Computed values

[r2SCAN, at 0 K, by one route] monoclinic Na2BeI4 in P2_1: spontaneous polarisation = 0.5 μC/cm²
[r2SCAN+rVV10, at 0 K, by one route] monoclinic Ge5Sb2Se8 in Cm: spontaneous polarisation = 50.4 μC/cm²